Calculated properties

MoPt9Cu2 in P4/mmm was studied in DFT-r2SCAN, where its nearest neighbours (Pt–Cu) equals 2.71 Å, its nearest neighbours (Pt–Pt) equals 2.74 Å and its nearest neighbours (Mo–Pt) equals 2.75 Å. Within DFT-r2SCAN, Cu5Ca4O10 in #67 is found to have a nearest neighbours (Cu–O) of 1.82 Å and a nearest neighbours (Ca–O) of 2.31 Å. Ca8Bi5P in I-4 was studied in r2SCAN+rVV10, where its nearest neighbours (Ca–P) equals 2.97 Å and its nearest neighbours (Ca–Bi) equals 3.17 Å. Within DFT-r2SCAN, Sn2AuIr in #164 is found to have a nearest neighbours (Ir–Sn) of 2.70 Å and a nearest neighbours (Ir–Au) of 2.75 Å. Sn2AgTe3 in #71 was studied in r2SCAN+rVV10, where its nearest neighbours (Ag–Te) equals 3.00 Å and its nearest neighbours (Sn–Te) equals 3.06 Å. Within DFT-r2SCAN, Ag4Mg2F9 in C2/c is found to have a nearest neighbours (Mg–F) of 1.93 Å and a nearest neighbours (Ag–F) of 2.21 Å. Within DFT-r2SCAN, Nd2Cu2O5 in Pbam is found to have a nearest neighbours (Cu–O) of 1.89 Å and a nearest neighbours (Nd–O) of 2.47 Å. Sc4MgAg in P4/mmm was studied in DFT-r2SCAN, where its nearest neighbours (Sc–Ag) equals 2.96 Å and its nearest neighbours (Sc–Mg) equals 3.18 Å. Au3KRb2Sb2 in #166 was studied in r2SCAN+rVV10, where its nearest neighbours (Au–Sb) equals 2.67 Å, its nearest neighbours (Rb–Rb) equals 3.49 Å and its nearest neighbours (K–Sb) equals 4.04 Å. InAg6O8Cl in #225 was studied in DFT-r2SCAN, where its nearest neighbours (Ag–O) equals 2.07 Å, its nearest neighbours (In–O) equals 2.32 Å and its nearest neighbours (Ag–Cl) equals 3.47 Å. Within DFT-r2SCAN, orthorhombic perovskite MgNaH3 is found to have a nearest neighbours (Mg–H) of 1.95 Å and a nearest neighbours (Na–H) of 2.29 Å. Within DFT-r2SCAN, In5Pd in #51 is found to have a nearest neighbours (Pd–In) of 2.68 Å. Within r2SCAN+rVV10, TmSm2Rb3Te6 in #12 is found to have a nearest neighbours (Tm–Te) of 3.07 Å, a nearest neighbours (Sm–Te) of 3.14 Å and a nearest neighbours (Rb–Te) of 3.60 Å. Within DFT-r2SCAN, LiTlSnF4 in P21/m is found to have a nearest neighbours (Li–F) of 1.81 Å, a nearest neighbours (Sn–F) of 2.06 Å and a nearest neighbours (Tl–F) of 2.74 Å. V4CuLi3O12 in #5 was studied in DFT-r2SCAN, where its nearest neighbours (V–O) equals 1.65 Å, its nearest neighbours (Cu–O) equals 1.93 Å and its nearest neighbours (Li–O) equals 1.97 Å. Ag2PdF in #123 was studied in DFT-r2SCAN, where its nearest neighbours (Ag–F) equals 2.58 Å and its nearest neighbours (Pd–Pd) equals 2.83 Å. NaRb2AsBr6 in #14 was studied in r2SCAN+rVV10, where its nearest neighbours (As–Br) equals 2.65 Å, its nearest neighbours (Na–Br) equals 2.88 Å and its nearest neighbours (Rb–Br) equals 3.40 Å. SrAgSBr in R-3m was studied in r2SCAN+rVV10, where its nearest neighbours (Ag–S) equals 2.64 Å, its nearest neighbours (Sr–S) equals 2.99 Å and its nearest neighbours (Sr–Br) equals 3.01 Å. Within DFT-r2SCAN, NASICON Ti2P3O12 is found to have a nearest neighbours (P–O) of 1.52 Å and a nearest neighbours (Ti–O) of 1.91 Å. Within r2SCAN+U, Nb2Ti5O14 in #65 is found to have a nearest neighbours (Nb–O) of 1.93 Å and a nearest neighbours (Ti–O) of 1.94 Å. Ga2Au2Pd in #12 was studied in DFT-r2SCAN, where its nearest neighbours (Pd–Ga) equals 2.60 Å and its nearest neighbours (Au–Ga) equals 2.73 Å. Within r2SCAN+rVV10, C17H15ClO in #2 is found to have a nearest neighbours (C–H) of 1.08 Å, a nearest neighbours (C–O) of 1.23 Å, a nearest neighbours (C–C) of 1.35 Å and a nearest neighbours (C–Cl) of 1.74 Å. Within r2SCAN+rVV10, ZnGdKS3 in #63 is found to have a nearest neighbours (Zn–S) of 2.29 Å, a nearest neighbours (Gd–S) of 2.76 Å and a nearest neighbours (K–S) of 3.21 Å. Li2La2Ge3 in Cmcm was studied in DFT-r2SCAN, where its nearest neighbours (Ge–Ge) equals 2.50 Å, its nearest neighbours (Li–Ge) equals 2.63 Å, its nearest neighbours (Li–La) equals 3.15 Å and its nearest neighbours (La–Ge) equals 3.19 Å. Within DFT-r2SCAN, Ir2Fe in #63 is found to have a nearest neighbours (Fe–Ir) of 2.64 Å. Ag2Se in #62 was studied in DFT-r2SCAN, where its nearest neighbours (Ag–Se) equals 2.66 Å. C6H22Cl4N2Sn in #2 was studied in r2SCAN+rVV10, where its nearest neighbours (N–H) equals 1.03 Å, its nearest neighbours (H–C) equals 1.09 Å, its nearest neighbours (Sn–C) equals 2.13 Å and its nearest neighbours (H–Cl) equals 2.14 Å. Within DFT-r2SCAN, Ga2Pd3Y in #194 is found to have a nearest neighbours (Pd–Ga) of 2.57 Å and a nearest neighbours (Y–Pd) of 2.97 Å. Within r2SCAN+rVV10, C10H12ClNO2 in #2 is found to have a nearest neighbours (H–N) of 1.01 Å, a nearest neighbours (C–H) of 1.08 Å, a nearest neighbours (C–O) of 1.22 Å, a nearest neighbours (C–N) of 1.37 Å, a nearest neighbours (C–C) of 1.38 Å and a nearest neighbours (C–Cl) of 1.74 Å. Within DFT-r2SCAN, Ca2MnAlSe5 in Cmc21 is found to have a nearest neighbours (Al–Se) of 2.34 Å, a nearest neighbours (Mn–Se) of 2.60 Å and a nearest neighbours (Ca–Se) of 2.86 Å. Within DFT-r2SCAN, Fr3Mg2F7 in I4/mmm is found to have a nearest neighbours (Mg–F) of 1.96 Å and a nearest neighbours (Fr–F) of 3.00 Å. Pt12Ni3Mo in #123 was studied in DFT-r2SCAN, where its nearest neighbours (Ni–Pt) equals 2.71 Å, its nearest neighbours (Pt–Pt) equals 2.72 Å and its nearest neighbours (Mo–Pt) equals 2.74 Å.